RhCl(PF<sub>3</sub>)* dissociation into RhCl* and PF<sub>3</sub>* on the Al/Rh-terminated RhAl(110) surface was studied in optB88-vdW//rev-vdW-DF2 (remark: this method puts whole depositions too far uphill), where its reaction energy with each species adsorbed separately equals 0.31 eV.
The etch step *Ga + *OH + HBr(g) → *Ga-Br + H2O(g) (HBr turning OH into H2O) on GaN(10-10) surface with one OH on every surface Ga atom and one H on every surface N atom (0.99 nm² cell) was studied in RPBE//r²SCAN+rVV10 (remark: not checked against measurements), where its energy of the separated products relative to the separated reactants equals -0.53 eV, its reaction energy ΔE<sub>r</sub> (free reactants to adsorbed products, desorption excluded) equals -0.73 eV and its desorption energy E<sub>des</sub> of the volatile product equals 0.20 eV.